CH2C(C)N(ads) → CH2CC(ads) + N(ads) on hexagonal MoSi2(10-11) (Si termination) by harmonic transition-state theory on r2SCAN+rVV10//rev-vdW-DF2 (remark: the same calculation in rev-vdW-DF2 missed its lab check on barriers) => lg(k_fwd/s⁻¹) at 200 °C -2.9, lg(k_fwd/s⁻¹) at 300 °C 0.0, lg(k_fwd/s⁻¹) at 400 °C 2.1, log10 of the backward rate constant in site⁻¹ s⁻¹ at 300 °C and unit coverages 6.6
RuAl (Pm-3m), step along [010] on the Al-ended (100) surface, unreconstructed, one layer high, from the vicinal (201) surface with terraces 6.0 Å wide, second lowest-energy edge termination in PBEsol at midway chemical potentials, whose least coordinated atom is Al with 8 neighbours, with 0.5 fewer Al atoms per period than the crystal and its terraces would have, for the Ru atom with 10 neighbours within 3.09 Å by DFT-PBEsol => displacement Δz from the ideal bulk site along the outward normal of the vicinal surface -0.04 angstrom, average relative bond-length change Δd/d_bulk -1.3 %, centre of the occupied d band (ε_d − E_F) -1.94 eV
(NH2 + H)/GaN(10-10) (one Ga-NH2 bond per top Ga, one N-H bond per top N), C atom (in C6H6N; bonded to H and 2 C; one of 5 alike) of the adsorbed product of the step NH2* + aniline → NHPh* + NH3, coverage 1.01 × 10¹⁴ cm⁻² by r2SCAN ΔSCF on r2SCAN+rVV10 geometries (remark: not checked against measurements; the product may have lower forms) => core-level C 1s binding-energy shift (relative to C bonded to H and 2 C in gaseous aniline, 1.39 and 1.40 Å from its heavy neighbours) -1.67 eV, initial-state part of the C 1s shift (relative to C bonded to H and 2 C in gaseous aniline, 1.39 and 1.40 Å from its heavy neighbours) -0.42 eV, final-state (screening) part of the C 1s shift (relative to C bonded to H and 2 C in gaseous aniline, 1.39 and 1.40 Å from its heavy neighbours) -1.25 eV
the gas-phase dissociation HC3N → NCCC + H, parent molecule: cyanoacetylene by r2SCAN-D4//ωB97X-D3(BJ) (remark: not checked against measurements) => energy required to break the bond at T = 0 K 5.65 eV
amorphous InGaZnO4, In atom (bonded to 6 O at 2.14 to 2.38 Å), defect-free, quenched sample 6 by r2SCAN with semicore states (remark: such values missed their lab check, which had only other elements; a learned potential made the glass) => ¹¹⁵In quadrupolar coupling constant C_Q -232 MHz
asymmetric 73° grain boundary (-1 0 4)/(2 0 1) in D022 Al3Ti by DFT-PBEsol (remark: not checked against measurements) => grain boundary formation energy 1.13 J m⁻²
a 5-atom Mo cluster on monolayer MoTe2, lowest form found, unreacted with the surface by r2SCAN+rVV10 (remark: this method missed its lab check) => energy per atom above the bulk-metal reference 2.96 eV, binding energy per atom relative to free atoms (positive = bound) 3.03 eV
Cu(dmap)2 adsorbed on Al-terminated θ-CuAl2(001) precovered with 5.5 CH3 per nm², 1.83 nm² cell, dmap: 1-dimethylamino-2-propoxide by r2SCAN+rVV10//rev-vdW-DF2 (remark: the same calculation in rev-vdW-DF2 missed its lab check on clean surfaces; the surface itself rearranges; the layer rearranges into a higher form than its reference, and a lower one may exist; it binds differently on the clean surface) => change in adsorbate binding energy from the clean surface (positive = weakened, negative = strengthened) 0.82 eV
monoclinic (P21/c) HfO2 with N on 1.56% of the anion sites and F on 1.56% of the anion sites, no applied stress or strain, modeled with a Hf32O62NF cell by DFT (LDA) (remark: not checked against measurements) => pseudocubic lattice parameter, shortest axis 5.058 angstrom, intermediate edge length of the pseudocubic cell 5.139 angstrom, longest pseudocubic axis 5.224 angstrom
bare Ru(0001), ordered monolayer of the thiol C6H6S (R-SH → RS* + ½ H2, R = phenyl), 3.97 molecules per nm², 2 per cell by rev-vdW-DF2 (remark: not checked against measurements) => average reaction energy per adsorbate (uncoated surface and gas as reference, negative = favourable) -2.45 eV, ΔE_rxn per unit area (vs uncoated surface + gas, negative if exothermic) -9.7 eV/nm², bare-substrate work function 5.36 eV
one K atom on a free-standing trigonal-prismatic (1H) MoS2 monolayer with two adjacent S top-bottom pairs missing by r2SCAN+rVV10 (remark: not checked against measurements) => ΔE‡ for passage through the sheet, relative to the landing site 5.15 eV
hydroxylated monoclinic ZrO2(-111), with 4.5 bridging OH per nm², surface Zr atom (bonded to 6 O, and to O of the adsorbate; 1.6 Å below the adsorbate-free surface's top heavy atom; one of 2 alike) beside intact adsorbed acetylacetone (enol), coverage 0.75 per nm² by r2SCAN+rVV10 (remark: at best metastable, as a reacted form is lower; a bond of the surface opens) => minimum Zr–O bond length 2.02 angstrom, largest bonded Zr–O distance 2.31 angstrom, length of the Zr-O bond to the adsorbed species 2.48 angstrom
B3-type GaN with Lu at 50% cation-site occupancy, σ = 0, single SQS configuration, Ga24Lu24N48 by DFT (LDA) (remark: not checked against measurements) => a lattice parameter 4.743 angstrom
Ta3B4 (Immm), r2SCAN-optimized geometry with lattice parameters a < b < c by r2SCAN+SOC + Boltzmann transport with a constant mean free path (remark: the same calculation in r2SCAN missed its lab check) => 295 K Hall concentration (unsigned, from the mean Hall coefficient) 4.94 ×10²² cm⁻³, Hall mobility per nanometre of carrier mean free path (T = 295 K) 1.12 cm² V⁻¹ s⁻¹
O2 as a molecular interstitial in an amorphous oxide with cation composition In:Zn = 1:2, void-adjacent site where it sits as triplet O2 in charge state 0, neither O bonded to a metal by DFT-r2SCAN (remark: a learned potential made the glass; not checked against measurements, and a related check on crystals missed; one site in one model) => effective electron–electron correlation energy U -0.13 eV
a-Al2O3 (7.2 OH/nm²), reaction [C2H5O]* + Hf(NMe2)4 → NMe2* + [C2H5O]Hf(NMe2)3 (Hf(NMe2)4 = tetrakis(dimethylamido)hafnium) at a full inhibitor layer of ethanol (bound by EtOH + OH* → C2H5O* + H2O; 5.4 per nm²), lateral cell area: 1.11 nm² by r2SCAN+rVV10 (remark: not checked against measurements; in the adsorbed product the ligand only bridges to the surface; one patch of a glass that a learned potential made; the slab has a lower form) => reaction energy from the separated reactants to the adsorbed products -0.12 eV